MnFe<sub>2</sub>Ni<sub>2</sub> (R-3m), copper dopant on an iron site, 1 of 14 replaced; DFT (r2SCAN); electronic DOS in a window of about ±0.4 eV centered on the Fermi energy: 0.714 states/eV per atom; spin polarization near the Fermi level: -57.84 %; total magnetization of the cell: 73.67 μB; max. atomic spin moment m<sub>s</sub>: 3.670 μB
CoCuIn<sub>2</sub> (P4/mmm); DFT (r2SCAN); electronic DOS in a window of about ±0.4 eV centered on the Fermi energy: 0.382 states/eV per atom; max. atomic spin moment m<sub>s</sub>: 1.143 μB
Ag<sub>6</sub>Zn<sub>6</sub>Sn (C2/m); DFT (LDA); electronic DOS in a window of about ±0.4 eV centered on the Fermi energy: 0.274 states/eV per atom
CaLaSe<sub>2</sub> (I4<sub>1</sub>/amd), neutral vacant calcium site, periodic cell with 32 atoms; DFT (LDA); electronic DOS in a window of about ±0.4 eV centered on the Fermi energy: 0.340 states/eV per atom
La<sub>2</sub>Cu<sub>3</sub>ZnAl<sub>4</sub> (P-4m2), neutral vacant lanthanum site, periodic cell with 30 atoms; r2SCAN+rVV10+SOC; electronic DOS in a window of about ±0.4 eV centered on the Fermi energy: 0.504 states/eV per atom
In<sub>4</sub>N<sub>3</sub>P (P3m1), gallium dopant on an indium site (site 2 of 4), 1 of 16 replaced; hybrid DFT (HSE06); electronic DOS in a window of about ±0.4 eV centered on the Fermi energy: 0.063 states/eV per atom
CoCu<sub>3</sub>In<sub>6</sub> (P3m1), neutral interstitial copper, periodic cell with 30 atoms; hybrid DFT (HSE06); electronic DOS in a window of about ±0.4 eV centered on the Fermi energy: 0.245 states/eV per atom
Y<sub>3</sub>Pd<sub>2</sub>In<sub>3</sub> (P31m), neutral vacant yttrium site, periodic cell with 24 atoms; OFR2; electronic DOS in a window of about ±0.4 eV centered on the Fermi energy: 0.613 states/eV per atom
Ba2CaPt7B2 (C2/m), neutral Ca-on-Pt antisite (13-fold site), 36-atom cell; r2SCAN-L; electronic DOS in a window of about ±0.4 eV centered on the Fermi energy: 0.298 states/eV per atom
Pb<sub>2</sub>UCoO<sub>6</sub> (Fm-3m); DFT (PBEsol) (remark: doubtful); electronic DOS in a window of about ±0.4 eV centered on the Fermi energy: 0.595 states/eV per atom; spin polarization near the Fermi level: -43.23 %; max. atomic spin moment m<sub>s</sub>: 2.377 μB
MnFe4Co2 (Fmm2), Ga substituting for Co (site 2 of 2), 25% Ga; DFT (LDA); electronic DOS in a window of about ±0.4 eV centered on the Fermi energy: 1.143 states/eV per atom; spin polarization near the Fermi level: -1.46 %; total magnetization of the cell: 24.52 μB; max. atomic spin moment m<sub>s</sub>: 2.596 μB
Nb<sub>6</sub>FeAs<sub>2</sub> (P31m), neutral vacant arsenic site, periodic cell with 27 atoms; DFT (PBEsol); electronic DOS in a window of about ±0.4 eV centered on the Fermi energy: 0.733 states/eV per atom
Zr<sub>10</sub>Si<sub>7</sub> (P-31m), hafnium dopant on a zirconium site (site 1 of 3), 1 of 30 replaced; hybrid DFT (HSE06); electronic DOS in a window of about ±0.4 eV centered on the Fermi energy: 0.444 states/eV per atom
UScS<sub>3</sub> (Cmcm), arsenic dopant on a sulfur site (site 1 of 2), doped with 5.56% arsenic; DFT (r2SCAN); electronic DOS in a window of about ±0.4 eV centered on the Fermi energy: 0.530 states/eV per atom; spin polarization near the Fermi level: 79.82 %; total magnetization of the cell: 15.96 μB; max. atomic spin moment m<sub>s</sub>: 2.284 μB
V<sub>3</sub>Al (P4/mmm), tantalum dopant on a vanadium site (9-fold site), doped with 4.17% tantalum; optB88-vdW; electronic DOS in a window of about ±0.4 eV centered on the Fermi energy: 0.893 states/eV per atom
Ir<sub>5</sub>In<sub>2</sub>Sn<sub>5</sub> (I4mm); hybrid DFT (HSE06) (remark: doubtful: the average over energy may be far from the value at the Fermi level itself, and can even change the other way); electronic DOS in a window of about ±0.4 eV centered on the Fermi energy: 0.329 states/eV per atom
Pt<sub>7</sub>Cu (Fm-3m), zinc dopant on a copper site, 1 of 4 replaced; vdW-DF-cx; electronic DOS in a window of about ±0.4 eV centered on the Fermi energy: 1.117 states/eV per atom
LaPdCd (P31m), neutral antisite cadmium on the lanthanum sublattice, periodic cell with 27 atoms; r2SCAN+SOC; electronic DOS in a window of about ±0.4 eV centered on the Fermi energy: 0.648 states/eV per atom
Ca3BiO6 (R-3), neutral Ca-on-Bi antisite (site 1 of 2), 40-atom cell; DFT (r2SCAN); electronic DOS in a window of about ±0.4 eV centered on the Fermi energy: 1.076 states/eV per atom
AlB<sub>3</sub>PAs<sub>3</sub> (Pm); DFT (r2SCAN); electronic DOS in a window of about ±0.4 eV centered on the Fermi energy: 0.028 states/eV per atom
Ta3Ru4Al (P4/mmm); rSCAN; electronic DOS in a window of about ±0.4 eV centered on the Fermi energy: 0.537 states/eV per atom
CuGa<sub>5</sub> (I4/mcm); DFT (r2SCAN); electronic DOS in a window of about ±0.4 eV centered on the Fermi energy: 0.294 states/eV per atom
B11 TiAu (P4/nmm), As substituting for Ti, 1 in 16; DFT (LDA); electronic DOS in a window of about ±0.4 eV centered on the Fermi energy: 0.617 states/eV per atom
Hf2Ni3Cu4 (C2/m), Zr substituting for Hf, 1 in 8; DFT (r2SCAN); electronic DOS in a window of about ±0.4 eV centered on the Fermi energy: 0.505 states/eV per atom